Computed values

formula  symmetry  case  theory  remark  relative energy vs. the P1 ordering with 54% heteroatomic pairs [meV per atom]
SrAs2Se3S  #1  ordered, space group P1, 59% unlike pairs  PBEsol+D3(BJ)  doubtful: it includes the strain energy of another functional's geometry  20.27